Simulation summary

Ni3P2Se8 (No. 164), 300 K
functional: r2SCAN+rVV10
lattice thermal conductivity: 1.8 W/(m K)
isotopically pure lattice thermal conductivity: 1.8 W/(m K)
lattice thermal conductivity in 100 nm grains: 1.2 W/(m K)
lattice thermal diffusivity: 1.1 mm²/s
isochoric heat capacity: 1.60 MJ/(m³ K)
heat capacity weighted anharmonic linewidth percent of frequency: 1.4

GaNi2Hf2Sb (No. 122), hole transport
functional: r2SCAN + SOC
remark: The undoped crystal's own electrons and holes change the coefficient by 10 μV/K or more up to 10¹⁹ per cm³ at 600 K and up to 10²⁰ at 900 K, and the second set's often at heavier doping and lower temperature too. Those values, of which some even have their sign reversed, hang on the gap, and on giving electrons and holes the same relaxation time. HSE06 gives these bands a gap of 0.50 eV
Seebeck coefficient at 300 K (doping 1e+18 per cm³): 588 μV/K
Seebeck coefficient at 300 K (doping 1e+19 per cm³): 394 μV/K
Seebeck coefficient at 300 K (doping 1e+20 per cm³): 218 μV/K
Seebeck coefficient at 300 K (doping 1e+21 per cm³): 76 μV/K

InHf3 (No. 221)
functional: PBEsol + SOC
plasma energy: 3.6 eV
root mean square Fermi speed: 0.39 ×10⁶ m/s
coupling weighted logarithmic mean phonon energy: 12 meV
coupling weighted root mean square phonon energy: 13 meV
lambda times mean square phonon energy: 61 meV²
phonon energy below which half of lambda lies: 13 meV

BeCu2SiS4 (No. 121)
functional: DFT-r2SCAN
remark: signs depend on the cell's orientation
piezoelectric stress coefficient (e14): -0.11 C/m²
piezoelectric stress coefficient (e36): 0.03 C/m²

Nb4SiTe4 (No. 55)
functional: r2SCAN+rVV10
rms displacement along one axis at 298 K (Nb): 0.078 Å
rms displacement along one axis at 298 K (Si): 0.075 Å
rms displacement along one axis at 298 K (Te): 0.099 Å

AuBa2N (No. 166)
functional: r2SCAN+rVV10
highest phonon frequency: 395 cm-1
highest longitudinal phonon frequency at gamma: 395 cm-1
mean phonon frequency: 117 cm-1
Debye temperature of the mean phonon frequency: 224 K
widest phonon gap: 19 cm-1
zero point energy: 21.8 meV/atom

WYN3 (No. 11), 300 K
functional: DFT-r2SCAN
frequency below which heat is carried in 100 nm grains (50%): 89 cm-1
frequency below which heat is carried in 100 nm grains (90%): 253 cm-1

NiNF (P-3m1)
functional: r2SCAN+rVV10 and HSE06
electronic permittivity: 4.51
ionic permittivity: 2.32
refractive index: 2.12
birefringence: 0.386
reflectance below the gap: 0.129
electronic polarisability: 3.77 Å³ per formula unit

In2GeS (No. 122), 600 K
functional: r2SCAN+rVV10
lattice thermal conductivity within one 100 nm grain (a): 2.2 W/(m K)
lattice thermal conductivity within one 100 nm grain (b): 2.2 W/(m K)
lattice thermal conductivity within one 100 nm grain (c): 2.1 W/(m K)

PtP2S6 (No. 5)
functional: r2SCAN+rVV10
vibrational free energy (50 K): 52 meV/atom
vibrational free energy (100 K): 50 meV/atom
vibrational free energy (200 K): 37 meV/atom
vibrational free energy (298 K): 16 meV/atom
vibrational free energy (600 K): -88 meV/atom
vibrational free energy (1000 K): -283 meV/atom

Ti2ZrMg3N6 (No. 12)
functional: DFT-HSE06
electronic permittivity: 8.07
refractive index: 2.84
birefringence: 0.520
reflectance below the gap: 0.230
electronic polarisability: 20.8 Å³ per formula unit

double perovskite NbScCa2O6
functional: DFT-r2SCAN
nearest neighbours (Nb–O): 1.99 Å
nearest neighbours (Sc–O): 2.10 Å
nearest neighbours (Ca–O): 2.33 Å